We ran DFT (PBE) on S substituting for Cl in a sheet of ZrNCl (1 in 8) (remark: doubtful: it includes the strain energy of another functional's geometry) and found that its ΔE_sub is 2.80 eV. When Al replacing Ge (Al_Ge) (site 1 of 7) in ordered Sn0.25Ge1.75C in Cm (1 of 21 replaced) is calculated with PET-MAD-S 1.6 (machine-learned potential), the ΔE_sub is -0.89 eV. We ran r2SCAN meta-GGA on K replacing Cs (K_Cs) in CsHg2 in Fd-3m (1 of 8 replaced) (remark: doubtful) and found that its ΔE_sub is -0.03 eV. We ran MACE-MPA-0 (machine-learned potential) on Ru replacing Ir (Ru_Ir) in IrCu6Al in P4/mmm (1 of 4 replaced) and found that its ΔE_sub is 0.64 eV.